MnSc3Se6 (space group R-3) by r2SCAN meta-GGA => per-atom electron population of the occupied Mn(3d) states 5.3, centroid of the occupied Mn 3d PDOS (E_VBM = 0) -3.18 eV, per-atom electron population of the occupied Sc(3d) states 1.6, per-atom electron population of the occupied Se(4p) states 4.8, centroid of the occupied Se 4p PDOS (E_VBM = 0) -2.59 eV
Eu2VSbO7 (space group Ima2) by r2SCAN meta-GGA => closest V–O contact distance 1.78 Å, closest Sb–O contact distance 1.98 Å, closest Eu–O contact distance 2.24 Å
Lu2Mo2C3 (space group C2/m) by r2SCAN meta-GGA => calculated VBM–CBM gap 0.00 eV
LaAuCd2 (space group Cmcm) by r2SCAN meta-GGA => formation enthalpy -0.58 eV/atom
TaMoFe4 (space group F-43m) by r2SCAN meta-GGA => smallest iron–iron separation d_min 2.40 Å, closest Mo–Fe contact distance 2.83 Å, closest Ta–Fe contact distance 2.83 Å
HfZr2N (space group Cmc21) by r2SCAN meta-GGA => imaginary dielectric function ε2 (interband only) at 0.5 eV 57, imaginary dielectric function ε2 (interband only) at 0.75 eV 29, imaginary dielectric function ε2 (interband only) at 1 eV 32, imaginary dielectric function ε2 (interband only) at 1.25 eV 24, imaginary dielectric function ε2 (interband only) at 1.5 eV 21, imaginary dielectric function ε2 (interband only) at 2 eV 23
CrB-type TaB by r2SCAN meta-GGA => Drude plasma energy ħΩ_p 5.12 eV, root-mean-square Fermi velocity 7.52 ×10⁵ m/s, figure of merit ρ0λ 14.6 ×10⁻¹⁶ Ω m², plasma frequency along the direction where it is lowest 4.40 eV, maximum plasma frequency 5.48 eV, product of bulk resistivity and mean free path (ρ0λ) along the optimal axis 12.9 ×10⁻¹⁶ Ω m²
RbAgLaBr5 (space group C2/c) by r2SCAN+rVV10 => splitting of the top two valence bands 0.04 eV
Ni2PdTe4 (space group Fd-3m) by r2SCAN meta-GGA => Ni-site Vzz -1.48 ×10²¹ V/m², (Vxx − Vyy)/Vzz at the Ni site 0.00, Ni quadrupolar coupling constant CQ (absolute value) 5.80 MHz, highest nuclear quadrupole resonance frequency of nickel 2.90 MHz, Pd-site Vzz 0.00 ×10²¹ V/m², Te-site Vzz 3.83 ×10²¹ V/m²
Ca3Au3Zn2 (space group Cmcm) by r2SCAN meta-GGA => imaginary dielectric function ε2 (interband only) at 3 eV 4.9, imaginary dielectric function ε2 (interband only) at 5 eV 5.0
NaAlP2O7 (space group P21/c) by r2SCAN shifted to the HSE06 gap => zero-frequency electronic refractive index 1.59, ε∞ 2.53, refractive index at 589 nm 1.60, Δn(λ → ∞) 0.015, birefringence at 589 nm 0.015, constringence 91
YCo2Ga5 (space group Immm) by r2SCAN meta-GGA => g(EF) 0.48 per eV per atom
TiTe2 (space group R-3m) by r2SCAN+rVV10 => mean Bader effective charge QB of Ti 1.49 e, mean Bader effective charge QB of Te -0.74 e
BaCaAu2P2 (space group P-3m1) by r2SCAN meta-GGA => 11 component of the elastic stiffness tensor in Voigt notation 153 GPa, 12 component of the elastic stiffness tensor in Voigt notation 55.3 GPa, 13 component of the elastic stiffness tensor in Voigt notation 37.4 GPa, 33 component of the elastic stiffness tensor in Voigt notation 94.0 GPa, 44 component of the elastic stiffness tensor in Voigt notation 33.2 GPa, 14 component of the elastic stiffness tensor in Voigt notation 8.8 GPa
CClF3 (space group Cmc21) by r2SCAN+rVV10 => formation enthalpy -1.59 eV/atom
Ba2Pt3AgSb4 (space group P-4m2) by r2SCAN+rVV10 => per-atom electron population of the occupied Sb(5s) states 1.7, centre of gravity of the occupied Sb 5s states with respect to the Fermi energy -9.63 eV, per-atom electron population of the occupied Sb(5p) states 3.7, centre of gravity of the occupied Sb 5p states with respect to the Fermi energy -3.41 eV